Task: estimate the DFT-HSE06 result for Sb on Zn's site in wurtzite ZnO in P63mc (charge +3).
Answer: smallest eigenvalue of the on-site force-constant matrix of Sb 36.6 eV/Å², intermediate principal value of the onsite force-constant tensor Φ$_{ii}$ of the antimony atom 43.1 eV/Å² and on-site force constant of Sb along the stiffest direction 43.1 eV/Å²

Task: estimate the DFT-PBEsol result for a Sb-for-Ga substitution in ZnInGaO$_4$ in R3m (ordered model, charge +2) (remark: its small supercell probably lowers the symmetry).
Answer: direction-independent on-site spring constant k of antimony 38.0 eV/Å²

Q: What does DFT-r2SCAN give for Sb on C's site in 4H-SiC in P63mc (4H polytype, hexagonal (h) C site, charge +1)?
A: The smallest eigenvalue of the on-site force-constant matrix of Sb is 28.5 eV/Å², the intermediate principal value of the onsite force-constant tensor Φ$_{ii}$ of the antimony atom is 29.1 eV/Å² and the on-site force constant of Sb along the stiffest direction is 29.1 eV/Å².

Q: What does DFT-PBEsol give for a Sb-for-In substitution in InAs (charge +2) (remark: the host's gap nearly or wholly closes in this functional)?
A: The direction-independent on-site spring constant k of antimony is 9.4 eV/Å².

Task: estimate the DFT-r2SCAN result for Sb on Ga's site in wurtzite GaN in P63mc (charge +2).
Answer: smallest eigenvalue of the on-site force-constant matrix of Sb 30.2 eV/Å², intermediate principal value of the onsite force-constant tensor Φ$_{ii}$ of the antimony atom 32.6 eV/Å² and on-site force constant of Sb along the stiffest direction 32.6 eV/Å²

Task: estimate the DFT-PBEsol result for a Sb-for-Mg substitution in MgO (charge +3).
Answer: direction-independent on-site spring constant k of antimony 40.4 eV/Å²

Q: What does DFT-PBEsol give for a Sb-for-Al substitution in AlN (neutral)?
A: The smallest eigenvalue of the on-site force-constant matrix of Sb is 16.9 eV/Å², the intermediate principal value of the onsite force-constant tensor Φ$_{ii}$ of the antimony atom is 17.7 eV/Å² and the on-site force constant of Sb along the stiffest direction is 17.7 eV/Å².

Q: What does DFT-HSE06 give for a Sb-for-Al substitution in AlAs (charge +2) (remark: from a small supercell, whose images affect the defect strongly)?
A: The direction-independent on-site spring constant k of antimony is 12.3 eV/Å².

Q: What does DFT-r2SCAN give for Sb on Si's site in β-Si3N4 in P63/m (charge -1, Sb relaxed off the site, like an interstitial beside a vacancy)?
A: The smallest eigenvalue of the on-site force-constant matrix of Sb is 16.3 eV/Å², the intermediate principal value of the onsite force-constant tensor Φ$_{ii}$ of the antimony atom is 19.7 eV/Å² and the on-site force constant of Sb along the stiffest direction is 31.0 eV/Å².

Task: estimate the DFT-PBEsol result for Sb on Ga's site in beta-Ga2O3 in C2/m (octahedral Ga site, neutral).
Answer: smallest eigenvalue of the on-site force-constant matrix of Sb 12.4 eV/Å², intermediate principal value of the onsite force-constant tensor Φ$_{ii}$ of the antimony atom 16.2 eV/Å² and on-site force constant of Sb along the stiffest direction 18.2 eV/Å²

Task: estimate the DFT-PBEsol result for a Sb substitutional in Ge (charge +1) (remark: the host's gap nearly or wholly closes in this functional).
Answer: direction-independent on-site spring constant k of antimony 10.4 eV/Å²

Q: What does DFT-PBEsol give for a Sb-for-In substitution in bixbyite In$_2$O$_3$ (S6-symmetric In site, charge +2)?
A: The smallest eigenvalue of the on-site force-constant matrix of Sb is 24.7 eV/Å², the intermediate principal value of the onsite force-constant tensor Φ$_{ii}$ of the antimony atom is 34.1 eV/Å² and the on-site force constant of Sb along the stiffest direction is 34.1 eV/Å².

Q: What does DFT-HSE06 give for a Sb-for-Sn substitution in rutile SnO$_2$ in P4$_2$/mnm (charge +1)?
A: The smallest eigenvalue of the on-site force-constant matrix of Sb is 30.3 eV/Å², the intermediate principal value of the onsite force-constant tensor Φ$_{ii}$ of the antimony atom is 34.1 eV/Å² and the on-site force constant of Sb along the stiffest direction is 45.0 eV/Å².

Q: What does DFT-PBEsol give for Sb on Al's site in zinc-blende AlP in F-43m (neutral) (remark: from a small supercell, whose images affect the defect strongly; the force constants are rough)?
A: The direction-independent on-site spring constant k of antimony is 8.8 eV/Å².

Task: estimate the DFT-HSE06 result for a Sb-for-B substitution in cubic BP (charge +1, 1 unpaired electron) (remark: from a small supercell, whose images affect the defect strongly).
Answer: smallest eigenvalue of the on-site force-constant matrix of Sb 22.5 eV/Å², intermediate principal value of the onsite force-constant tensor Φ$_{ii}$ of the antimony atom 22.8 eV/Å² and on-site force constant of Sb along the stiffest direction 22.8 eV/Å²